When B2AsP (space group P-4m2) is calculated with RPA@r²SCAN, the E$_{mix}$ (ref. BP and BAs, both F-43m) is 19.50 meV per atom.